1. Ge vacancy defect near the (001) Ge/SiO2 interface, 2.0 Å into the Ge from interface 1, at a site bonded to 4 Ge: TASK (remark: one site in one model; shallow levels aren't counted) stable charge with the Fermi level at the VBM of Ge -1 e, stable charge with the Fermi level at the CBM of Ge -2 e
2. O interstitial near the Ge(001) interface with HfO2, 1.1 Å into the Ge from interface 1, the upper (001) face of Ge against HfO2, bonded to 2 Ge at charge +2, bonded to 1 Ge + 1 Hf at charge -2: HSE (remark: one site in one model; shallow levels aren't counted; includes a wider rearrangement of the stack) stable charge with the Fermi level at the VBM of Ge 2 e, stable charge with the Fermi level at the CBM of Ge 0.00 e